Calculated properties

Formula & Symmetry & Case & Method & Remark & Result \\
\hline
trigonal tantalum hemicarbide & No. 164 & silicon diffusion by exchange with a vacancy, substituting for Ta, as a complex with a vacant Ta site & r2SCAN & not checked against measurements; activation energies built on it missed their lab check & migration barrier (within the (001) plane) 3.68 eV; upper bound on the migration barrier (in all three dimensions) 5.26 eV; top of the highest hop in which the guest moves (above the lowest guest-vacancy pair) 3.68 eV \\
zincblende aluminum phosphide & No. 216 & silicon interstitial (Si$_{i}$), q = +2, n$_{def}$ = 1 × 10²⁰ cm⁻³, no scattering by free carriers & HSE06 (partly with r2SCAN force constants) + T-matrix and Boltzmann transport & the same calculation in r2SCAN missed its lab check on dopants that give free carriers; the defect's scattering is probably a little low; rough, as an atom is too loosely held to be harmonic & mean phonon-defect scattering rate from the force-constant change alone (1 THz) 2.7 ns⁻¹; mean phonon-defect scattering rate from the force-constant change alone (1.5 THz) 270 ns⁻¹; mean phonon-defect scattering rate from the force-constant change alone (2 THz) 120 ns⁻¹; mean phonon-defect scattering rate from the force-constant change alone (3 THz) 51 ns⁻¹; mean phonon-defect scattering rate from the force-constant change alone (4 THz) 110 ns⁻¹; mean phonon-defect scattering rate from the force-constant change alone (6 THz) 97 ns⁻¹ \\
orthorhombic palladium lead arsenide Pd$_{3}$Pb$_{2}$As & No. 36 & crystal structure from r²SCAN, lattice constants ordered c < b < a & LAK + Boltzmann transport with a constant mean free path & not checked against measurements & transverse orbital magnetoresistance Δρ/ρ (averaged over three axes, with field times mean free path at 100 T nm) 2.0 %; transverse orbital magnetoresistance Δρ/ρ (averaged over three axes, with field times mean free path at 1000 T nm) 48 %; longitudinal orbital magnetoresistance Δρ/ρ (averaged over three axes, with field times mean free path at 100 T nm) 0.69 %; longitudinal orbital magnetoresistance Δρ/ρ (averaged over three axes, with field times mean free path at 1000 T nm) 13 % \\
OSG network (SiCOH) of composition Si$_{30}$C$_{10}$O$_{55}$H$_{30}$ with a third as many CH3 groups as silicon atoms & - & reaction Si-CH3 + HF → Si-F + CH4 of one molecule with one Si-CH3 bond, site selected as typical, Si–C distance 1.84 Å, first shell of 3 O and 1 C for the attacked Si, 3 H and 1 Si for the leaving C, Si–C–neighbor angles 111°, 111°, 111° & r2SCAN on r2SCAN+rVV10 geometries & not checked against measurements; the glass is a bond-switching model & energy of the molecule beside the bond before it reacts (relative to the free gas and the empty glass) -0.45 eV \\
TiN(111) with θ(O) = 1 at the next N sites and θ(H) = 1/3 on top of the O & - & bis(ethylcyclopentadienyl)ruthenium adsorbed on a full inhibitor layer of trimethoxy(propyl)silane (bound by Si(nPr)(OMe)3 + H* → SiC5H13O2* + CH4O; 1.8 per nm²), lateral cell area: 1.62 nm² & transition-state theory on rev-vdW-DF2//r2SCAN+rVV10 & not checked against measurements; with estimated vibrations & Arrhenius activation energy of molecular desorption (250 °C) 0.58 eV; log10 of the rate constant of molecular desorption in s⁻¹ (150 °C) 11.3; log10 of the rate constant of molecular desorption in s⁻¹ (250 °C) 12.7 \\
H_i defect in amorphous In-Zn oxide, cation ratio In:Zn = 1:1 & - & 162-atom model no. 1 & HSE06 (relaxed in HSE06) & a learned potential made the glass; the activation energy is too high, to judge by measurements & long-range migration barrier from the deepest site (charge +1) 1.19 eV \\
calcium and tantalum co-doped zinc blende AlN, 4.17 at.% Ca and 2.08 at.% Ta on the cation sublattice & - & no applied stress, one SQS realization with cell contents Al$_{45}$Ca$_{2}$TaN$_{48}$ & PBEsol & the same calculation in HSE06 missed its lab check & calculated band gap (counting any defect levels) 1.79 eV \\
In-Ga-Zn oxide (amorphous, 2:1:1 metal atomic ratio) & - & Ga atom (bonded to 4 O; 3.54 Å from the defect) at an O vacancy holding one H (charge -1; as H on metal; the missing O was bonded to 3 In and 1 Zn; nearest metals Ga at 1.6 Å, In at 1.7 Å, In at 2.4 Å, Zn at 3.0 Å and In at 3.6 Å) & HSE06 on r2SCAN geometries & such values missed their lab check; a learned potential made the glass; metals trap two of the electrons, and in HSE06 such forms are almost never as stable as charge +1 & quadrupole coupling C_Q of ⁷¹Ga -11.8 MHz \\
gas-phase dissociative ionization e⁻ + ZrCp(NH2)2 → ZrCp(NH2)⁺ + NH2 + 2 e⁻ & - & - & ωB97M-V//ωB97X-D3(BJ) & not checked against measurements & thermochemical threshold energy at 0 K 10.01 eV \\
the aqueous cleavage of the Si-N bond of Si(OSiH3)3-NHSiH3 (a cluster model of silicon oxynitride) by HF with H3O⁺ & - & 3 further explicit waters, etchant at 1 mol/L, its parts already together, associative path & ωB97M-V/SMD//B3LYP-D4 & this method missed its lab check & Gibbs energy of the reactant complex relative to the separated reactants (25 °C) 23.4 kJ/mol; Gibbs energy of the first transition state relative to the separated reactants (Si-F forms and 2 H transfers, 25 °C) 34.5 kJ/mol; Gibbs energy of the intermediate relative to the separated reactants (adduct, 25 °C) -9.3 kJ/mol; Gibbs energy of the second transition state relative to the separated reactants (Si-N breaks, 25 °C) 3.7 kJ/mol; Gibbs energy of the product complex relative to the separated reactants (25 °C) -43.6 kJ/mol \\
low-density amorphous InGaZnO$_{4}$ (5.53 g/cm³) & - & O atom (bonded to 3 In and 1 Zn; 3.53 Å from the defect) at an O vacancy holding two H (charge 0; as two H on metals; the missing O was bonded to 4 In; nearest metals In at 2.1 Å, In at 2.3 Å, In at 2.3 Å, In at 2.5 Å and Zn at 3.5 Å) & LAK on r2SCAN geometries & such values missed their lab check; a learned potential made the glass; the structure isn't a minimum in HSE06 & quadrupole coupling C_Q of ¹⁷O 2.46 MHz \\
2×1 reconstruction of the clean Si(001) surface & - & reaction SiH2(g) → SiH2* (addition to dangling bonds; the Si atom bridges the two sites) at neighbouring atoms of two dimers in one row (bare Si and bare Si), 2.36 nm² slab cell & transition-state theory on r2SCAN+rVV10 & this method missed its lab check on barriers; a lower path may exist; a state with two lone dangling bonds may have a lower, spin-polarized form & log10 of the rate constant of crossing the barrier in s⁻¹ (from the adsorbed state, 400 °C) 4.4; log10 of the rate constant of crossing the barrier in s⁻¹ (from the adsorbed state, 600 °C) 6.3; log10 of the rate constant of crossing the barrier in s⁻¹ (from the adsorbed state, 800 °C) 7.6; log10 of the rate constant of crossing the barrier in s⁻¹ (from the adsorbed state, 1000 °C) 8.4 \\